{"formula": "GaIn5Sb6", "sg": "P3m1, No. 156", "xc": "GGA-PBEsol", "formation enthalpy [eV/atom]": -0.1}
{"formula": "SnZn4Te5", "sg": "Imm2, No. 44", "xc": "r²SCAN", "atomic volume [Å^3/atom]": 31}